compound  case  method  remark  result
bare Cu(111) surface  B atom (in B2H5; bonded to 4 H and B) of the adsorbed product of the step B2H6 → H* + B2H5* (B2H6 dissociates at its B-H bond), θ = 1.14 nm⁻²  r2SCAN ΔSCF on r2SCAN+rVV10 geometries  its lab check passed, but had no case like this; the product may have lower forms  B 1s core-level binding energy relative to E_F (calibrated against one experimental peak) 188.83 eV
bare monoclinic ZrO2(-111)  B atom (bonded to 3 Cl, and to O of the surface) of intact adsorbed BCl3, coverage 0.75 per nm²  HSE06 ΔSCF on r2SCAN+rVV10 geometries  its lab check passed, but had no case like this  B 1s core ionization energy (relative to the vacuum level of the surface with no adsorbate, calibrated using one experimental peak) 197.63 eV
bare monoclinic HfO2(001)  B atom (bonded to 3 Cl, and to O of the surface) of intact adsorbed BCl3, coverage 0.95 per nm²  PBEsol ΔSCF on r2SCAN+rVV10 geometries  its lab check passed, but had no case like this; the surface is metastable, as it has a lower form; at best metastable, as a reacted form is lower; a bond of the surface opens  B 1s core ionization energy (relative to the vacuum level of the surface with no adsorbate, calibrated using one experimental peak) 198.62 eV